SiH₃Cl adsorbed on Ni/Si-terminated NiSi(111) precovered with 0.6 iPr-dad per nm², 1.54 nm² cell, iPr-dad: 1,4-diisopropyl-1,4-diazabutadiene by rev-vdW-DF2 (remark: an adsorbed state may be short-lived) → adsorbate Si–H bond length 1.49 angstrom, adsorbate Si–Cl bond length 2.09 angstrom